Calculated properties

r2SCAN run on cubic gallium(III) arsenide (No. 216), compression ∥ [100], all other σij = 0 finished: length of the most stretched Ga–As bond at 22% compressive strain = 2.450 Å, length of the most stretched Ga–As bond at 24% compressive strain = 2.455 Å, length of the most stretched Ga–As bond at 26% compressive strain = 2.460 Å, length of the most stretched Ga–As bond at 28% compressive strain = 2.467 Å